First-principles data

diffusion of the Si self-interstitial along the coincidence interface of tetragonal WSi2(110) with Ti-terminated TiN(111), 4:9 surface unit cells, twist angle 0.2°, in-plane strain in TiN of 1.2% and 0.4% / DFT (PBEsol) (remark: the same calculation in r2SCAN missed its lab check; an idealized interface) / segregation energy from the same defect in bulk WSi2 (negative if bound): -2.59 eV
diffusion of the pair of substitutional Al and a vacancy on Si sites along the (112)[1-10] symmetric tilt grain boundary in C11b WSi2 / DFT (r2SCAN) (remark: not checked against measurements) / segregation energy from the same defect in bulk WSi2 (negative if bound): -1.60 eV